DFT results

PBE predicts that cubic O$_{3}$PbTi has a calculated E$_{gap}$ of 1.68 eV.